We ran r²SCAN+rVV10 shifted to the HSE06 gap on K4CaCl6 in R-3c and found that its absorption threshold for vertical transitions at α = 1 μm⁻¹ is 6.64 eV, its calculated absorption edge offset above Eg is 0.05 eV, its absorption threshold for vertical transitions at α = 10 μm⁻¹ is 7.40 eV, its direct optical absorption coefficient α at λ = 589 nm is 0.00 per μm and its η_max of an ideal 0.5 μm thick solar cell (direct transitions only) is 0.0 %.

When ClLuO₄W in C2/m is calculated with r²SCAN shifted to the HSE06 gap, the absorption threshold for vertical transitions at α = 1 μm⁻¹ is 5.14 eV, the calculated absorption edge offset above Eg is 0.62 eV, the absorption threshold for vertical transitions at α = 10 μm⁻¹ is 5.82 eV, the direct optical absorption coefficient α at λ = 589 nm is 0.00 per μm and the η_max of an ideal 0.5 μm thick solar cell (direct transitions only) is 0.0 %.

When rubidium cadmium chromium bromide (RbCdCrBr₆) in P312 is calculated with r²SCAN+U+rVV10 shifted to the HSE06 gap, the absorption threshold for vertical transitions at α = 1 μm⁻¹ is 3.29 eV, the calculated absorption edge offset above Eg is 0.10 eV, the absorption threshold for vertical transitions at α = 10 μm⁻¹ is 3.41 eV, the direct optical absorption coefficient α at λ = 589 nm is 0.00 per μm and the η_max of an ideal 0.5 μm thick solar cell (direct transitions only) is 2.2 %.

When potassium sodium chromium oxide (KNaCrO₄) in P3m1 is calculated with r²SCAN shifted to the HSE06 gap, the absorption threshold for vertical transitions at α = 1 μm⁻¹ is 4.52 eV, the calculated absorption edge offset above Eg is 0.07 eV, the absorption threshold for vertical transitions at α = 10 μm⁻¹ is 4.62 eV, the direct optical absorption coefficient α at λ = 589 nm is 0.00 per μm and the η_max of an ideal 0.5 μm thick solar cell (direct transitions only) is 0.0 %.

When strontium cerium protactinium oxide (Sr₂CePaO₆) in P2₁/c is calculated with r²SCAN shifted to the HSE06 gap, the absorption threshold for vertical transitions at α = 1 μm⁻¹ is 2.98 eV, the calculated absorption edge offset above Eg is 0.00 eV, the absorption threshold for vertical transitions at α = 10 μm⁻¹ is 3.04 eV, the direct optical absorption coefficient α at λ = 589 nm is 0.00 per μm and the η_max of an ideal 0.5 μm thick solar cell (direct transitions only) is 2.6 %.

When C18H26CuN4O8S2 in P-1 is calculated with r²SCAN+rVV10 shifted to the HSE06 gap, the absorption threshold for vertical transitions at α = 1 μm⁻¹ is 3.32 eV, the calculated absorption edge offset above Eg is 0.29 eV, the absorption threshold for vertical transitions at α = 10 μm⁻¹ is 3.58 eV, the direct optical absorption coefficient α at λ = 589 nm is 0.00 per μm and the η_max of an ideal 0.5 μm thick solar cell (direct transitions only) is 1.3 %.

When MnO₈S₂Tl in P1̄ is calculated with r²SCAN+U shifted to the HSE06 gap, the absorption threshold for vertical transitions at α = 1 μm⁻¹ is 2.85 eV, the calculated absorption edge offset above Eg is 0.07 eV, the absorption threshold for vertical transitions at α = 10 μm⁻¹ is 3.18 eV, the direct optical absorption coefficient α at λ = 589 nm is 0.00 per μm and the η_max of an ideal 0.5 μm thick solar cell (direct transitions only) is 6.4 %.

When BO₈PPb₄ in P2₁/c is calculated with r²SCAN shifted to the HSE06 gap, the absorption threshold for vertical transitions at α = 1 μm⁻¹ is 4.01 eV, the calculated absorption edge offset above Eg is 0.10 eV, the absorption threshold for vertical transitions at α = 10 μm⁻¹ is 4.20 eV, the direct optical absorption coefficient α at λ = 589 nm is 0.00 per μm and the η_max of an ideal 0.5 μm thick solar cell (direct transitions only) is 0.0 %.